DFT results

## 4H-silicon carbide (P63mc), interstitial B atom, 4H, q = +1, point group C3v
HSE06 at r2SCAN's lattice results
mean distance from B to 3 C neighbours (for the defect's B): 1.733 Å